[LAK on r2SCAN geometries] amorphous indium gallium zinc oxide with an atomic ratio of In:Ga:Zn = 1:4:1, O atom (bonded to 3 Ga; 2.83 Å from the defect) at an O vacancy holding one H (charge +1; as H on metal; the missing O was bonded to 1 In, 2 Ga and 1 Zn; nearest metals Ga at 1.8 Å, Zn at 2.1 Å, Ga at 2.3 Å, In at 2.4 Å and Ga at 3.5 Å) (remark: such values missed their lab check; a learned potential made the glass): C_Q (e²qQ/h) of ¹⁷O = 4.66 MHz
[HSE06-D3(BJ)//r2SCAN+rVV10] hydroxylated α-phase Al2O3(0001) at 15.3 bridging OH per nm², reaction OH* + H2O2 → OOH* + H2O (surface group's replacement), 1.37 nm² cell (remark: not checked against measurements; the product isn't quite the equation's): reaction energy with reactants and products at infinite separation = 2.32 eV, net energy change for adsorption plus surface reaction, starting from separated reactants and excluding product desorption = 1.33 eV, energy cost of releasing the product molecule from the surface into the gas phase = 0.99 eV
[r2SCAN+rVV10 + transition-state theory with a kT/h prefactor] an O dangling bond (backed by one Al) near the interface of amorphous Al2O3 on monolayer WSe2, 1.1 Å into the amorphous Al2O3 from interface 2, total charge 0, reaction: O-H + H′2 → O-H′ + HH′ (remark: one path at one site in one model; not checked against measurements): log10(kf/s⁻¹) with zero-point energy correction at 125 °C = -11.8, log10(kf/s⁻¹) with zero-point energy correction at 400 °C = -1.4, log10 of the reverse-reaction rate per second with zero-point vibrational energy correction, 125 °C = -11.7, log10 of the reverse-reaction rate per second with zero-point vibrational energy correction, 400 °C = -1.4
[DFT-HSE06] monoclinic O2Zr, Y substituting for Zr adjacent to La substituting for Zr (Y_Zr–La_Zr), charge -1, spin 1/2, about C1 symmetry, nucleus: Zr with 7 O at 2.02 to 2.37 Å, 2.08 Å from the atom with the most spin (remark: this charge is never the stable one; the isotropic part lacks core polarization): ⁹¹Zr anisotropic hyperfine coupling constant b (A∥ = a + 2b) = -1.02 MHz
[r2SCAN+rVV10] initially bare Rh(111), after adsorbing 5.4 S per nm², reaction 1/2 S2(g) → S(surface), 0.75 nm² cell (remark: this method missed its lab check; r2SCAN+rVV10's magnetism here may be an artefact): ΔEr averaged over coverage from 0 to this value = -3.24 eV, ΔEr averaged over the coverage interval starting at 4.0 nm⁻² and ending at this coverage = -3.14 eV
[ωB97X-D3(BJ)] gaseous Mo(CO)5(PH3)⁻, doublet, in loosely held pieces, anion of: pentacarbonyl(phosphine)molybdenum: minimum Mo-C distance = 1.939 angstrom, internuclear separation R(Mo–P) = 3.989 angstrom
[ωB97M-V//ωB97X-D3(BJ)] reactant-side complex (gas-phase ligand exchange, RuCl4 + SiH(CH3)3 → RuHCl3 + SiCl(CH3)3), singlet (remark: not checked against measurements; a ground state's spin is unsure): relative enthalpy ΔH at 298 K (isolated reactants taken as zero) = -45.5 kJ/mol
[DFT-r2SCAN] heavily doped AlP (F-43m) with 3.12% substitution of P by S ([S] = 7.6×10²⁰ cm⁻³), periodic array of neutral dopants, at the undoped r2SCAN lattice, no spin-orbit coupling (remark: not checked against measurements): number of delocalised electrons contributed per dopant = 1
[DFT-r2SCAN] amorphous In-Ga-O with In:Ga = 1:2, O atom (bonded to 3 In and 1 Ga; 3.11 Å from the defect) at interstitial H (charge +1; as a hydroxyl; nearest metals Ga at 2.5 Å, In at 2.6 Å, Ga at 2.6 Å, In at 2.7 Å and In at 2.9 Å) (remark: not checked against measurements; a learned potential made the glass; without the cell's charged background, about 0.2 eV higher per unit of positive charge; with the core hole its sign may differ): initial-state oxygen 1s core-electron binding energy minus its mean value in the film without defects = -0.15 eV, initial-state chemical shift of the O 1s XPS binding energy from the same atom's defect-free value = 0.00 eV
[r2SCAN+rVV10] fluorinated wz-ZnO(10-10), 11.9 F nm⁻², ligand transfer F* + SiI4 → I* + SiFI3, which hands I to a top Zn atom (originally bonded to 4 F and 1 O), 1.34 nm² cell (remark: this method missed its lab check on barriers; the surface is metastable, as it has a lower form): activation energy from the adsorbed state = 0.27 eV, transition-state energy vs. reactants at infinite separation = -0.44 eV, energy barrier of the back reaction from the adsorbed products = 1.55 eV, overall activation barrier including product desorption (maximum energy increase from any state to a subsequent one) = 0.62 eV
[r2SCAN+rVV10//rev-vdW-DF2] AlH3(N(CH3)3) adsorbed on Al/Rh-terminated RhAl(110) precovered with 15.8 Al per nm², 1.01 nm² cell (remark: the same calculation in rev-vdW-DF2 missed its lab check on clean surfaces; the surface itself rearranges; an adsorbed state may be short-lived; it may split as it lands): coverage-induced change in adsorption energy from the clean surface (positive if weaker) = 2.44 eV
[r2SCAN+rVV10] otherwise H-covered Si(110), band of the bend of SiH bonded to Ge and two Si (2 modes per cell) beside the reacting site before the step PH3(g) → PH2* + H* (at two bonded surface atoms (bare Ge and bare Ge)), 1.3 nm² cell: ω_harm (intensity-weighted mean) = 614 1/cm, harmonic wavenumber with deuterium substituted for hydrogen = 454 1/cm
[DFT-r2SCAN] Mo3Al (Pm-3n), Cu on Al's site (remark: not checked against measurements): dissolution energy of Cu with elemental bulk Cu and Al as reference states = 1.47 eV
[r2SCAN+rVV10] a free-standing (101) film of 8 cation layers cut from polar orthorhombic (Pca21) HfO2, polar axis c, at -1.5% biaxial strain, bare (remark: not checked against measurements; it may have no barrier to the lower form; only metastable): cation Bader charge averaged over cation layer 7 (layer 1 at the positive polar face) = 2.64 e, cation Bader charge averaged over cation layer 8 (layer 1 at the positive polar face) = 2.59 e
[HSE06 on r2SCAN+rVV10 geometries] HfO2 in the tetragonal P42/nmc structure with Er replacing 6.25% of the cations, charge-balanced by vacancies on 1.56% of the O sites, clamped to the polar phase's (001) plane at 0% biaxial strain, in its own lowest orientation, one quasi-random Hf30Er2O63 cell (remark: the same calculation in r2SCAN+rVV10 missed its lab check; the tetragonal cell is distorted, and is tetragonal only on average): energy difference from the polar Pca2_1 film, E − E_film(Pca2_1) = 43.5 meV per formula unit
[LAK on r2SCAN geometries] amorphous In-Zn-O with In:Zn = 1:2, O atom (bonded to 2 In and 2 Zn at 2.04 to 2.21 Å), defect-free, quenched sample 4 (remark: such values missed their lab check; a learned potential made the glass): C_Q (e²qQ/h) of ¹⁷O = 1.72 MHz